Calculated properties

When the band of the Al-N stretch of NH2 bonded to Al (mixed with the motion of the slab's own bonds; 2 modes per cell) at the reacting site before the step N-H* + SiMe3(NMe2) → N-SiMe3* + HNMe2 on AlN(101̄0) with all Al on-top sites singly occupied by NH₂ and all N on-top sites by H (lateral cell size 0.9 nm²) is calculated with rev-vdW-DF2, the mean length of the stretching bonds is 1.844 Å.
When the gas-phase dissociative electron attachment e⁻ + ZrF2Cl2 → ZrF2Cl + Cl⁻ is calculated with r²SCAN-D4//ωB97X-D3(BJ) (remark: not checked against measurements), the thermochemical threshold energy at 0 K is 1.48 eV.